[DFT (r2SCAN)] Cs12O2Br5Cl3 [R32]: energy of mixing from Cs6OCl4 and Cs6OBr4 in the R-3c structure = 5.577 meV/atom